RbLi2AsSe4 in I-42m | hybrid DFT (HSE06) | theoretical lowest direct bandgap 1.91 eV | theoretical Eg (with SOC) 1.87 eV
sodium lithium cerium oxide (Na2Li2CeO4) in C2/m | DFT (r2SCAN) | hull distance 36 meV per atom | cohesive energy per atom 4.70 eV atom⁻¹ | volumetric mass density 3.65 g/cm3
intermetallic Fe2CoRh6 in Fmmm | DFT (r2SCAN) | number of electrons in occupied 3d states per Fe atom 6.5 | occupied Fe 3d band centre relative to EF -3.42 eV | number of electrons in occupied 3d states per Co atom 7.6 | occupied Co 3d band centre relative to EF -2.70 eV | number of electrons in occupied 4d states per Rh atom 8.3 | occupied Rh 4d band centre relative to EF -2.86 eV
thallium indium tungsten fluoride (TlIn2WF8) in C2/m | r²SCAN+U | electron effective mass in a direction tilted 2 degrees from the perpendicular to the ab plane 0.25 m_0 | effective electron mass at 2° to the a direction 3.3 m_0 | electron effective mass along b 5.7 m_0
BaYAgSeS2 in Cmcm | hybrid DFT (HSE06) | theoretical E_gap 2.3 eV
sodium lanthanum yttrium selenide (Na3LaY2Se6) in C2/m | r²SCAN + spin-orbit coupling | spin-orbit split-off energy 0.40 eV | spin splitting of the valence band 0.00 meV | valence-band spin-splitting strength αv 0.00 eV Å | spin splitting ΔCB 0.00 meV | spin-splitting strength α in the conduction band 0.00 eV Å
Ti4In2CN in P-3m1 | DFT (r2SCAN) | free-carrier plasma energy without interband screening 3.09 eV | minimum principal-axis bare plasma energy ħω_p,min 2.18 eV | lowest-energy plasmon 14.33 eV | percentage of solar radiation absorbed by an opaque slab 47 % | visible light transmission (VLT) through a 10 nm film 23 % | width of the hyperbolic region 0.00 eV
RbAs2S4 in P-1 | r²SCAN+rVV10 | shear modulus of elasticity 12.8 GPa | E 30.8 GPa | negative ratio of transverse to axial strain 0.21 | volumetric mass density 3.47 g/cm3 | bulk modulus of elasticity 13.8 GPa | universal anisotropy factor AU 3.0
SrFe3(PO4)3 in Imma | r²SCAN+U | shear modulus of elasticity 58.1 GPa | E 149 GPa | negative ratio of transverse to axial strain 0.29 | volumetric mass density 3.88 g/cm3 | bulk modulus of elasticity 116 GPa | universal anisotropy factor AU 0.10
vanadium iron germanide (V2Fe3Ge) in P6_3/mmc | DFT (r2SCAN) | V 3d contribution to N(EF) in states per eV per V atom 1.31 | Fe 3d contribution to N(EF) in states per eV per Fe atom 0.61 | Ge 4s contribution to N(EF) in states per eV per Ge atom 0.022 | Ge 4p contribution to N(EF) in states per eV per Ge atom 0.21
rubidium lithium lead fluoride (Rb3LiPb2F9) in P-3m1 | DFT (r2SCAN) | average volume per atom 18 Å³ per atom
intermetallic Sc6IrAu5 in Cmmm, 193Ir Mössbauer parameters | DFT (r2SCAN) | Ir isomer shift relative to Ir metal 1.67 mm/s
C10H7F3N2O2S in P-1 | r²SCAN+rVV10 | number of electrons in occupied 2p states per C atom 2.7 | occupied C 2p band center relative to the valence band maximum -4.98 eV | number of electrons in occupied 1s states per H atom 0.7 | occupied H 1s band center relative to the valence band maximum -5.78 eV | number of electrons in occupied 2p states per O atom 4.8 | occupied O 2p band center relative to the valence band maximum -3.26 eV
intermetallic Y4Ru2Zn in R-3m | DFT (r2SCAN) | incompressibility 83 GPa
CaZnPBr in R-3m | r²SCAN+rVV10 | mh (∥ ab) 0.53 m_0
potassium iridium tantalum oxide (K2IrTa3O12) in R-3m | DFT (r2SCAN) | average partial charge on potassium by Bader partitioning 0.93 e | average partial charge on iridium by Bader partitioning 2.52 e | average partial charge on tantalum by Bader partitioning 3.06 e | average partial charge on oxygen by Bader partitioning -1.13 e
Ca2NiSn3 in Cm | DFT (r2SCAN) | ΔEf -0.5 eV atom⁻¹
C10H9N3O2 in P-1 | r²SCAN+rVV10 shifted to the HSE06 gap | long-wavelength refractive index 1.87 | electronic contribution to the dielectric constant 3.50 | refractive index n (λ = 589 nm) 1.98 | Δn(λ → ∞) 0.596 | birefringence at 589 nm 0.763 | direct absorption onset at α = 1 μm⁻¹ 2.71 eV
intermetallic ScTaRu in I4/mmm, 99Ru Mössbauer parameters | DFT (r2SCAN) | Ru isomer shift relative to Ru metal 0.04 mm/s | Ru Mössbauer quadrupole coupling constant e²qQ -0.07 mm/s | zz component of the Ru electric-field-gradient tensor in its principal axis system -0.93 ×10²¹ V/m² | ηQ(Ru) 0.00
intermetallic Sc4Ni3Zn in P4/mmm | DFT (r2SCAN) | ΔEf -0.4 eV atom⁻¹
intermetallic LaZnGa4 in Cmcm | DFT (r2SCAN) | resistivity × MFP, worst axis 16.2 ×10⁻¹⁶ Ω m²
Nd4FeOS6 in P6_3mc | DFT (r2SCAN) | Bader volume averaged over Nd sites 18.2 Å3 | Bader volume averaged over Fe sites 11.6 Å3 | Bader volume averaged over O sites 13.2 Å3 | Bader volume averaged over S sites 26.1 Å3
ordered Mg0.5Zn0.5 in Pnma | DFT (r2SCAN) | resistivity × MFP, worst axis 14.9 ×10⁻¹⁶ Ω m²
BiInSeS2 in P2_1/m | r²SCAN+rVV10 | incompressibility 36 GPa
YbMn2Ge2 in I4/mmm | DFT (r2SCAN) | CIE L* 77 | a* -6 | b* value 5 | chroma (C*ab) 8
intermetallic ScZr2Co in Pnma | DFT (r2SCAN) | free-carrier plasma energy without interband screening 1.72 eV | lowest-energy plasmon 15.44 eV | plasmonic quality factor −ε1/ε2 at 633 nm 0.04 | percentage of solar radiation absorbed by an opaque slab 41 % | visible light transmission (VLT) through a 10 nm film 19 % | width of the hyperbolic region 0.00 eV
scandium magnesium niobium carbide (Sc2MgNbC) in P4/mmm | DFT (r2SCAN) | free-carrier plasma energy without interband screening 3.24 eV | minimum principal-axis bare plasma energy ħω_p,min 2.51 eV | lowest-energy plasmon 8.26 eV | percentage of solar radiation absorbed by an opaque slab 49 % | visible light transmission (VLT) through a 10 nm film 31 % | width of the hyperbolic region 0.00 eV
ordered Mg1.5Zn0.5Pt in Cmmm | DFT (r2SCAN) | imaginary part of the interband dielectric function at 3 eV 5.8 | imaginary part of the interband dielectric function at 5 eV 3.8
calcium iridium aluminum silicide (Ca2Ir3AlSi4) in P-4m2 | DFT (r2SCAN) | Bader volume averaged over Ca sites 12.5 Å3 | Bader volume averaged over Ir sites 26.4 Å3 | Bader volume averaged over Al sites 6.7 Å3 | Bader volume averaged over Si sites 14.7 Å3
RbNaPuF6 in P-31c | r²SCAN+U | ΔEf -3.5 eV atom⁻¹
actinium scandium gallium oxide (Ac2ScGaO6) in Fm-3m | DFT (r2SCAN) | theoretical lowest direct bandgap including spin-orbit interaction 4.35 eV
Ca6RhTe2 in P-62m | r²SCAN+rVV10 | single-crystal elastic constant C11 63.4 GPa | single-crystal elastic constant C12 24.9 GPa | single-crystal elastic constant C13 23.9 GPa | single-crystal elastic constant C33 57.8 GPa | single-crystal elastic constant C44 29.9 GPa